the gas-phase dissociative electron attachment e⁻ + MoCl4(NMe2) → MoCl4⁻ + NMe2; r2SCAN-D4//ωB97X-D3(BJ) (remark: not checked against measurements); Eth (thermochemical, 0 K) -0.72 eV
the gas-phase dissociative ionization e⁻ + AlMe(OEt) → Al(OEt) + CH3⁺ + 2 e⁻; PBE0-D3(BJ)//ωB97X-D3(BJ) (remark: not checked against measurements); Eth (thermochemical, 0 K) 11.46 eV